First-principles data

Task: estimate the MACE-MPA-0 (machine-learned potential) result for In2BNP2 in Cm (remark: without LO-TO splitting).
Answer: highest zone-center phonon frequency 653 cm-1

Task: estimate the SevenNet-l3i5+D3(BJ) (machine-learned potential) result for the silver rhodium fluoride AgRhF4 in Cmmm.
Answer: formation energy -1.34 eV/atom

Q: What does r2SCAN+D3(BJ) give for IF3 in Cmc21 (at 4 GPa) (remark: doubtful: it relaxed to a cell whose proportions differ from the given one's by over 8%)?
A: The lowest optical phonon at the zone centre (negative if imaginary) is 51.15 cm⁻¹.

Q: What does DFT-HSE06 give for CuGaC4P4 in P-43m?
A: The computed band gap is 3.99 eV.